Computed values

Task: estimate the PBEsol on r2SCAN geometries result for the recoil ejection of AlCl2 from the surface of initially bare Al(110), then modified (added Cl: 8.9 per nm²) (kick along the outward normal to the group AlCl2 as a whole, which has 2 Al-Cl bonds to the surface and whose Al lies 1.66 Å below the highest atom, 0.90 nm² cell at 0 K) (remark: the same calculation in r2SCAN missed its lab check on differences between elements' cohesive energies).
Answer: single-point removal energy of neutral AlCl₂ with no geometry optimization 3.79 eV

Q: What does RPBE on r2SCAN geometries give for the recoil ejection of Cl from the surface of monoclinic-phase HfO₂ (1̄11), bare, then loaded with HCl at 0.8 per square nanometre (topmost Cl, bonded to 3 Hf atoms of the slab, initial velocity along the outward normal, 1.31 nm² supercell, T = 0 K) (remark: not checked against measurements)?
A: The vertical dissociation energy for removing a neutral chlorine atom at fixed geometry is 5.02 eV.

Task: estimate the r2SCAN+rVV10 on r2SCAN geometries result for the recoil ejection of Si from the surface of amorphous SiO2 with 4.1 Si-CH3 per nm² (kick along the outward normal to the Si atom, which has 4 Si-O bonds to the surface and lies 5.60 Å below the highest atom, 1.45 nm² cell at 0 K) (remark: not checked against measurements; a learned potential made the glass).
Answer: vertical dissociation energy for removing a neutral silicon atom at fixed geometry 21.41 eV